DFT results

r2SCAN+rVV10 gives Ca/Hf co-substituted wurtzite AlN with cation-site fractions of 8.33% Ca and 8.33% Hf (no applied stress, one SQS realization with cell contents Al40Ca4Hf4N48, uniformly poled (one domain)) a clamped-ion piezoelectric constant e33 of -0.46 C/m², an internal-strain part of the piezoelectric constant e33 of 2.19 C/m² and a clamped-ion elastic constant C33 of 420 GPa.